DFT results

r2SCAN+rVV10 gives C12H12N2O2S (space group P-1) a shear modulus of 5.9 GPa, a Young's modulus of 15.3 GPa, a Poisson ratio of 0.29, a density of 1.51 g/cm³, a hydrostatic bulk modulus of 10.6 GPa and a universal anisotropy index of 7.5.
DFT-r2SCAN gives Ba2Pt4AuIn3 (space group P-4m2) a states at the Fermi level per eV per atom of its element (Ba 5d) of 0.40, a states at the Fermi level per eV per atom of its element (Pt 5d) of 0.25, a states at the Fermi level per eV per atom of its element (Au 5d) of 0.095, a states at the Fermi level per eV per atom of its element (In 5s) of 0.095 and a states at the Fermi level per eV per atom of its element (In 5p) of 0.56.
DFT-r2SCAN predicts that La5Pt2Bi (space group I4/mcm) has a magnetisation of 0.030 T and a spin polarisation at Fermi level of 3 %.
DFT-HSE06 predicts that RbMn4O8 (space group C2/m) has a sizes of the largest moments within atomic spheres (Mn) of 2.99 μB.
DFT-r2SCAN predicts that Hf3NbZn4 (space group P4/mmm) has an electrons per atom (filled shells, Hf 5d) of 3.6, a band centre from the Fermi level (filled shells, Hf 5d) of -2.06 eV, an electrons per atom (filled shells, Nb 4d) of 4.8, a band centre from the Fermi level (filled shells, Nb 4d) of -1.99 eV, an electrons per atom (filled shells, Zn 3d) of 9.9 and a band centre from the Fermi level (filled shells, Zn 3d) of -7.47 eV.
r2SCAN+rVV10 gives La3GeTe2 (space group Immm) a mean Bader charge (La) of 1.55 e, a mean Bader charge (Ge) of -1.91 e and a mean Bader charge (Te) of -1.37 e.
DFT-r2SCAN gives SrMg11Ni (space group C2/m) a shear modulus of 18.6 GPa, a Young's modulus of 48.2 GPa, a Poisson ratio of 0.30, a density of 2.29 g/cm³, a hydrostatic bulk modulus of 39.6 GPa and a universal anisotropy index of 1.1.
DFT-r2SCAN predicts that La2Al3Si2 (space group C2/m) has a field gradient Vzz (La) of 4.36 ×10²¹ V/m², a field gradient's asymmetry (La) of 0.40, a quadrupole coupling size (La) of 21.7 MHz, a highest NQR line (La) of 4.57 MHz, a field gradient Vzz (Si) of 2.54 ×10²¹ V/m² and a field gradient's asymmetry (Si) of 0.66.